Calculated properties

At the a fit to the RPA's screening (on r2SCAN's bands) level, BaAg2SnS4 in I222 shows a range-separation parameter of 1.26 Å⁻¹.